Computed values

r2SCAN run on K2PbGeBr6 [#146] finished: computed energy band gap = 2.29 eV
DD-r²SCANH run on BaHSCl [#186] finished: computed energy band gap = 6.24 eV
optB88-vdW run on Hf3TaS6Te2 [#12] finished: computed energy band gap = 0.00 eV
r2SCAN run on NaSrInF6 [#149] finished: computed energy band gap = 6.42 eV
r²SCAN+D3(BJ) run on Zr3MoPd2Si3 [Amm2] finished: computed energy band gap = 0.00 eV
RS-DDH+SOC run on ordered Cd0.2Zn0.8Se0.4Te0.6 [#160] finished: computed energy band gap = 1.21 eV
PBEsol run on Mg2SnPbS2Se2 [#8], +2% strain applied along the [001] axis finished: computed energy band gap = 0.79 eV
WC run on ZrCdGa2 [#123], P = 1.5 GPa finished: computed energy band gap = 0.00 eV
MS1 run on Hf2N2O [I4/mmm] finished: computed energy band gap = 2.19 eV
HSE06 run on Ca3InO [Pm-3m] finished: computed energy band gap = 0.00 eV
LDA run on Cd3Zn3S2Te4 [#156], strained +2.25% in shear between [1-100] and [0001] finished: computed energy band gap = 0.00 eV
DD-r²SCANH run on Mg2HgI4 [#166] finished: computed energy band gap = 4.34 eV
HSE06+D3(BJ) run on laitakarite (Bi4Se3), -4.5% strain applied along the [1-100] axis finished: computed energy band gap = 0.00 eV
MS-PBEl run on Mg2YAs2 [#164] finished: computed energy band gap = 0.00 eV
HISS run on Pb4CdS3Se2 [I4mm], +2.25% biaxial strain in the (110) plane finished: computed energy band gap = 1.07 eV
LDA run on VMoPt4 [#47] finished: computed energy band gap = 0.00 eV
CAM-B3LYP run on CsKLi2ZrSe4 [#3] finished: computed energy band gap = 6.28 eV
HSE06 run on ZnAlNO [#26] finished: computed energy band gap = 3.44 eV
HSE06 run on AuCuIn2O4 [#187] finished: computed energy band gap = 1.32 eV
HSE06 run on ordered Ga0.75Al0.25P0.25Sb0.75 [#8] finished: computed energy band gap = 0.71 eV
HSE06 run on CsRbGeBr2Cl2 [#107] finished: computed energy band gap = 1.84 eV
HSE06 run on ordered Sc0.5Al0.5N [#166] finished: computed energy band gap = 1.86 eV
DD-r²SCANH run on ordered Sr0.5Ca0.5GeSe2 [#10], +2.4% biaxial strain parallel to (001), zero out-of-plane strain finished: computed energy band gap = 2.08 eV
HSE06 run on GdGa3O6 [#146] finished: computed energy band gap = 4.54 eV